## RbHgAuSe2 in P2/c
r²SCAN+rVV10 results
EFG tensor eigenvalue V_zz for Hg: 15.8 ×10²¹ V/m²
asymmetry parameter of the electric field gradient at Hg: 0.82

## Np2Tl3LiS6 in C2/m, monoclinic
r²SCAN+rVV10 results
average Bader volume of Li: 4.2 Å³
average Bader volume of Tl: 29.3 Å³
average Bader volume of Np: 19.0 Å³
average Bader volume of S: 29.2 Å³

## TiTaP3O12 in R3c, rhombohedral, at 300 K
r2SCAN results
κ_lat (a axis): 1.6 W/(m·K)
κ_L,b: 1.6 W/(m·K)
lattice thermal conductivity along [001]: 1.3 W/(m·K)

## Ru2Ta3 in P4/mmm, tetragonal
r2SCAN results
smallest eigenvalue of the unscreened plasma frequency tensor: 2.75 eV
energy of the lowest-lying plasmon: 16.36 eV
spectral width of the indefinite-permittivity range: 0.00 eV

## ferroselite (FeSe2), F substituting for Se (F_Se)
HSE06 results
trap level E_t − E_v (-1/0): 1.08 eV
trap depth E_c − E_t (-1/0): 0.51 eV
trap level E_t − E_v (-2/-1): 1.43 eV
trap depth E_c − E_t (-2/-1): 0.16 eV

## GaAs/amorphous TiO1.45N0.36 interface
r2SCAN results
remark: a learned potential made the glass; this method failed its lab check
density ρ of the insulating film: 3.529 g cm⁻³
high-frequency dielectric constant of the insulator: 5.671

## InLiSiO4 olivine, at 300 K
r2SCAN results
percentage share of four-phonon interactions in the scattering of heat-conducting phonons: 9

## B-Ta2O5 in C2/c, monoclinic, vanadium substituting for Ta
DD-RSH-CAM results
trap level E_t − E_v (+3/+4): 1.18 eV
trap depth E_c − E_t (+3/+4): 4.54 eV
trap level E_t − E_v (+2/+3): 1.41 eV
trap depth E_c − E_t (+2/+3): 4.31 eV
trap level E_t − E_v (0/+2): 1.88 eV
trap depth E_c − E_t (0/+2): 3.84 eV

## GeSi2O6 in C2/c, monoclinic, Sb substituting for Ge (Sb_Ge), in the growth that favours it most
r²SCAN with HSE06 band edges results
E_form (E_F at midgap): 1.86 eV

## AuRbTe in Pmma, orthorhombic, 197Au Mössbauer spectrum
r²SCAN+rVV10 results
electric quadrupole splitting at the gold nucleus: -4.60 mm/s
EFG tensor eigenvalue V_zz for Au: -41.8 ×10²¹ V/m²
asymmetry parameter of the electric field gradient at Au: 0.47

## OsNi2Li3O6 in C2/m, monoclinic, 189Os Mössbauer spectrum
r2SCAN results
quadrupole coupling eQV_zz at the Os site: -2.64 mm/s
EFG tensor eigenvalue V_zz for Os: -3.71 ×10²¹ V/m²
asymmetry parameter of the electric field gradient at Os: 0.89

## AlAuSc2C in P4/mmm, tetragonal
r2SCAN results
magnitude of C_Q(Au): 124 MHz
highest Au NQR frequency: 61.9 MHz